First-principles data

When HBr on the chlorinated monoclinic HfO2(-111) slab, terminal Cl at 2.3 nm⁻² and bridging Cl at 6.9 nm⁻² (coverage 0.76 per nm², intact) is calculated with HSE06-D3//r2SCAN+rVV10 (remark: not checked against measurements), the E_ads (negative for stable adsorption) is -0.35 eV.

When atomic Cl adsorbed on GaAs(100)-(2×2), ending in As dimers with one H each (coverage 0.78 per nm²) is calculated with r2SCAN+rVV10 (remark: not checked against measurements; a bond of the surface opens), the E_ads (negative for stable adsorption) is -2.17 eV and the adsorption energy per half Cl2 molecule consumed, free Cl2 as reference is -0.86 eV.

When Mo(CO)6 adsorbate on TiN(111) capped with a saturated NH layer in place of the next N layer (coverage 1.08 per nm², intact) is calculated with r2SCAN+rVV10 (remark: not checked against measurements; an idealized termination), the E_ads (negative for stable adsorption) is -0.45 eV.

We ran vdW-DF2 on Hf(OEt)4 adsorbed on W(110), with half a layer of O in threefold hollows (2×1) (coverage 0.59 per nm², intact) (remark: not checked against measurements; counts from the monomer, though the vapour can be largely dimers) and found that its E_ads (negative for stable adsorption) is -1.87 eV.

We ran r2SCAN+rVV10 on SiF4/monolayer MoS2, freestanding (coverage 0.72 per nm², intact) (remark: not checked against measurements) and found that its E_ads (negative for stable adsorption) is -0.25 eV.

We ran rev-vdW-DF2 on CO on Ru(10-11) (remark: this method missed its lab check) and found that its adsorption energy (negative values indicate binding) is -2.19 eV and its E_f [CH4(g)/H2O(g)/H2(g) reference] is 0.56 eV.

When trimethyl(pyrrolidino)silane adsorbed on bare β-Mo2N(001) (coverage 0.69 per nm², intact) is calculated with vdW-DF2 (remark: the same calculation in r2SCAN+rVV10 missed its lab check; the surface is metastable, as it has a lower form), the E_ads (negative for stable adsorption) is -0.94 eV.

When SiMe3(NHSiMe3) adsorbed on bare MgO(100) (coverage 0.71 per nm², intact) is calculated with ωB97M-V//r2SCAN+rVV10 (remark: not checked against measurements), the E_ads (negative for stable adsorption) is -0.78 eV.

We ran r2SCAN+rVV10 on OH adsorbed on hydroxylated β-Ga2O3(010), with 5.8 terminal OH and 5.8 bridging OH per nm² (coverage 0.73 per nm², intact) (remark: not checked against measurements) and found that its E_ads (negative for stable adsorption) is -1.10 eV.

When PhSH adsorbed on amorphous Si3N4 with 4.3 NH2 and 4.3 NH per nm² (coverage 0.86 per nm², intact) is calculated with HSE06-D3//r2SCAN+rVV10 (remark: not checked against measurements; one small patch, and a learned potential made the glass; the surface is metastable, as it has a lower form), the E_ads (negative for stable adsorption) is -0.98 eV.

We ran rev-vdW-DF2//r2SCAN+rVV10 on InMe3 adsorbed on amorphous SiO2 with 4.1 Si-CH3 per nm² (coverage 0.69 per nm², intact) (remark: not checked against measurements; one small patch, and a learned potential made the glass; at best metastable, as a reacted form is lower in r2SCAN+rVV10) and found that its E_ads (negative for stable adsorption) is -0.59 eV.

We ran ωB97M-V//r2SCAN+rVV10 on HF on (2×1) Si0.5Ge0.5(100) with the dimer dangling bonds saturated by chlorine, one Cl per dimer atom (coverage 0.82 per nm², intact) (remark: not checked against measurements; one random arrangement of the alloy) and found that its E_ads (negative for stable adsorption) is -0.40 eV.

We ran rev-vdW-DF2 on SiH3Br* on Si-terminated C54-TiSi2(111) (remark: this method missed its lab check; a pose with a barely broken bond is lower; some starts fell apart, so it may be short-lived) and found that its adsorption energy (negative values indicate binding) is -0.32 eV and its E_f [SiH4(g)/HBr(g)/H2(g) reference] is -1.05 eV.

When SiF2(ads) on hex. MoSi2(10-11) (Si-term.) is calculated with r2SCAN+rVV10//rev-vdW-DF2 (remark: the same calculation in rev-vdW-DF2 missed its lab check), the adsorption energy (negative values indicate binding) is -2.57 eV and the E_f [HF(g)/SiH4(g)/H2(g) reference] is -3.43 eV.

When Al(CH3)3 adsorbed on Mo(110) with a precoverage of 7.1 CH3 nm⁻² (1.12 nm² cell) is calculated with rev-vdW-DF2 (remark: this method missed its lab check on clean surfaces), the adsorption energy (negative values indicate binding) is -0.56 eV.

We ran r2SCAN+rVV10 on NH3 on Ge(100)(2×1) with a single SH and a single H on each dimer, the SH groups aligned on one side of the row (coverage 0.78 per nm², intact) (remark: not checked against measurements) and found that its E_ads (negative for stable adsorption) is -0.43 eV.

When CH3CHNCH3 adsorbed on Al/Ir-terminated IrAl(110) is calculated with optB88-vdW//rev-vdW-DF2 (remark: the same calculation in rev-vdW-DF2 missed its lab check), the adsorption energy (negative values indicate binding) is -1.45 eV and the E_f [CH4(g)/NH3(g)/H2(g) reference] is 1.96 eV.

When Cu(hfac)2 adsorbed on Al-terminated θ-CuAl2(001) precovered with 2.7 C2H5 per nm² (1.83 nm² cell, hfac: hexafluoroacetylacetonate) is calculated with RPBE//rev-vdW-DF2 (remark: the same calculation in rev-vdW-DF2 missed its lab check on clean surfaces; the surface itself rearranges; it may split as it lands), the adsorption energy (negative values indicate binding) is -1.58 eV.

When HfCp2Me2 adsorbed on diamond(100)-(2×1), with one H on each dimer atom (coverage 0.99 per nm², intact) is calculated with ωB97M-V//r2SCAN+rVV10 (remark: not checked against measurements), the E_ads (negative for stable adsorption) is -0.76 eV.

We ran RPBE//rev-vdW-DF2 on CH2C(OH)CHCO on Rh(111) (remark: the same calculation in rev-vdW-DF2 missed its lab check) and found that its adsorption energy (negative values indicate binding) is -1.31 eV and its E_f [CH4(g)/H2O(g)/H2(g) reference] is 6.19 eV.

We ran RPBE//rev-vdW-DF2 on Al[N(CH3)2]3 adsorbed on Al3Ti(110) terminated by a layer of Al atoms (remark: the same calculation in rev-vdW-DF2 missed its lab check) and found that its adsorption energy (negative values indicate binding) is -0.92 eV and its formation energy (reference phases: Al(s), CH4(g), NH3(g), H2(g)) is 5.53 eV.

When TMA adsorbed on Si(100)-(2×1) with one Br on each dimer atom (coverage 0.85 per nm², intact) is calculated with r2SCAN+rVV10 (remark: not checked against measurements; counts from the monomer, though the vapour can be largely dimers; at best metastable, as a reacted form is lower in r2SCAN+rVV10), the E_ads (negative for stable adsorption) is -0.44 eV.

We ran optB88-vdW//rev-vdW-DF2 on Ir(CH2CHCH2)3 adsorbed on Ir(111) with a precoverage of 3.7 CH3C nm⁻² (1.61 nm² cell) (remark: the same calculation in rev-vdW-DF2 missed its lab check on clean surfaces) and found that its adsorption energy (negative values indicate binding) is -0.90 eV.

We ran rev-vdW-DF2//r2SCAN+rVV10 on the HBr/anatase TiO2(101) adsorption system with a bare substrate (coverage 0.86 per nm², intact) (remark: not checked against measurements; at best metastable, as a reacted form is lower in r2SCAN+rVV10) and found that its E_ads (negative for stable adsorption) is -0.35 eV.

We ran rev-vdW-DF2 on SiH2F2 adsorbed on Ni-terminated δ-Ni2Si(100) (axes b < a < c) (remark: this method missed its lab check) and found that its adsorption energy (negative values indicate binding) is -1.77 eV and its E_f [HF(g)/SiH4(g)/H2(g) reference] is -4.24 eV.

We ran RPBE-D3//r2SCAN+rVV10 on SiH2Cl2/a-Al2O3 (7.2 F nm⁻²) (coverage 0.90 per nm², intact) (remark: not checked against measurements; one small patch, and a learned potential made the glass; the surface is metastable, as it has a lower form) and found that its E_ads (negative for stable adsorption) is -0.62 eV.

When Hf(OMe)4 adsorbed on hydroxylated monoclinic ZrO2(-111), with 4.5 bridging OH per nm² (coverage 0.75 per nm², intact) is calculated with ωB97M-V//r2SCAN+rVV10 (remark: not checked against measurements; counts from the monomer, though the vapour can be largely dimers; a bond of the surface opens), the E_ads (negative for stable adsorption) is -4.30 eV.

We ran r2SCAN+rVV10//rev-vdW-DF2 on SiH3I/CoSi(100) with mixed Co/Si termination (remark: the same calculation in rev-vdW-DF2 missed its lab check; some starts fell apart, so it may be short-lived; the slab's lower magnetic state isn't used) and found that its adsorption energy (negative values indicate binding) is -2.27 eV and its E_f [SiH4(g)/HI(g)/H2(g) reference] is -2.96 eV.

When atomic Br adsorbed on Hf/N-terminated HfN(100) is calculated with r2SCAN+rVV10//rev-vdW-DF2 (remark: the same calculation in rev-vdW-DF2 missed its lab check; the program warned about an electronic state), the adsorption energy (negative values indicate binding) is -4.61 eV and the ΔEf [HBr(g)/H2(g) reference] is -2.92 eV.

We ran r2SCAN+rVV10 on W(CO)6 on a distorted clean cubic TaN(100) surface (coverage 0.65 per nm², intact) (remark: this method missed its lab check; a lower magnetic state wasn't used; the thin slab distorts; the surface is metastable, as it has a lower form) and found that its E_ads (negative for stable adsorption) is -3.47 eV.

We ran r2SCAN+rVV10//rev-vdW-DF2 on Si2H6 adsorbed on Si-terminated CoSi2(111) precovered with 16.1 Si per nm² (1.12 nm² cell) (remark: the same calculation in rev-vdW-DF2 missed its lab check on clean surfaces) and found that its adsorption energy (negative values indicate binding) is -0.34 eV and its ΔE_ads relative to the clean surface (positive = weaker adsorption) is -0.01 eV.

When CH3I* on γ-TiAl(110) with Al termination is calculated with rev-vdW-DF2 (remark: this method missed its lab check), the adsorption energy (negative values indicate binding) is -0.42 eV and the E_f [CH4(g)/HI(g)/H2(g) reference] is 0.24 eV.